Simulation summary

polar orthorhombic HfO2 [Pca21, no. 29], Ta substituting for Hf complexed with Mg substituting for Hf, charge 0, spin 1/2, about C1 symmetry, nucleus: O with 2 Hf at 1.99 to 2.08 Å and 1 Mg at 2.14 Å, 2.66 Å from the atom with the most spin by HSE06 hybrid DFT (remark: this charge is never the stable one; the electron may be partly the host's own) -> smallest-magnitude principal value of the ¹⁷O hyperfine tensor -0.08 MHz, ¹⁷O principal hyperfine coupling constant (middle by magnitude) 0.12 MHz, oxygen-17 hyperfine interaction tensor eigenvalue farthest from zero -19.3 MHz, core-polarization contribution to the ¹⁷O isotropic hyperfine coupling constant 5.18 MHz
gaseous AlH2(OH), name: dihydrido(hydroxo)aluminium by binary-encounter-Bethe (BEB) theory on G0W0 levels//ωB97X-D3(BJ) (remark: this method missed its lab check) -> peak electron-impact total ionization cross section (TICS) 5.71 Å²